- MgBeGe2N4 (space group Ama2): vdW-DF2 electron band mass 0.26 m₀
- BeMg3C2 (space group Pn-3m): SG4 electron band mass 0.25 m₀
- Sn4Pb6S6Te3Se (space group Cm): r²SCAN (remark: doubtful: the gap is so narrow that the bands may be inverted) electron band mass 0.12 m₀
- ScK3F6 (space group C2/m): r²SCAN+rVV10 electron band mass 0.60 m₀
- SnHfCd2Cu4S8 (space group Amm2): TASK electron band mass 0.28 m₀
- SnRb2I6 (space group P2_1/c): r²SCAN electron band mass 0.56 m₀
- ZnCaSi2N4 (space group I-4): GGA-PBEsol electron band mass 0.34 m₀
- CdMgBaPAs (space group Cmc2_1): MS0 electron band mass 0.41 m₀
- SnPbBiLaO6 (space group R3): PBEsol+D3 electron band mass 0.86 m₀
- Mg2Pb10Te5Se6S (space group I4mm): N12 (remark: doubtful: the gap is so narrow that the bands may be inverted) electron band mass 0.14 m₀
- Ba2CdP2 (space group Cmc21): vdW-DF-C09 electron band mass 0.16 m₀
- Sr2Ba2SeTe3 (space group Cmmm): HSEsol (remark: doubtful) electron band mass 0.36 m₀
- Li2BaGeO4 (space group I-42m): rVV10 electron band mass 0.45 m₀
- Cs4AsP5 (space group Cm): PBEsol+D3(BJ) electron band mass 0.49 m₀
- Zn8S2TeSe5 (space group Pm): GGA-PBEsol electron band mass 0.11 m₀
- PbZrCa2O6 (space group R3): GGA-PBEsol electron band mass 0.72 m₀
- NaTaN2 (space group I-42d): LDA electron band mass 0.71 m₀
- ZnCd3Te3Se (space group Cm): optB88-vdW electron band mass 0.06 m₀
- Ga3AlIn2P4As2 (space group C2): r²SCAN electron band mass 0.11 m₀
- Zn3Mg2S4Se (space group Cm): r²SCAN+D3(BJ)-ATM+SOC electron band mass 0.21 m₀
- SrB2C2 (space group I4/mcm): r²SCAN+rVV10 electron band mass 0.83 m₀
- Cd4MgO5 (space group I-4): HSE electron band mass 0.22 m₀
- 2H-SnS2: r²SCAN+D3(BJ) electron band mass 0.46 m₀
- MoSSe (space group Pnnm): LDA (remark: doubtful) electron band mass 0.56 m₀
- TeP2O6Cl2 (space group P-3): HSE06+D3 electron band mass 2.09 m₀
- Bi2ZnRb2Cs2 (space group R-3m): HSE electron band mass 0.23 m₀
- LuHOSe (space group P2_1/m): GGA-PBEsol electron band mass 1.01 m₀
- TaCu3SSe3 (space group R3m): GGA-PBEsol electron band mass 1.11 m₀
- Cs3ClBr2 (space group P-3m1): PBEsol+D3(BJ) electron band mass 0.37 m₀
- B2NP (space group Pmc2_1): r²SCAN (remark: doubtful) electron band mass 0.27 m₀
- InAl2GaAs2Sb2 (space group Cm): HSE electron band mass 0.12 m₀
- La4N2SSe2 (space group C2/m): r²SCAN (remark: doubtful) electron band mass 0.87 m₀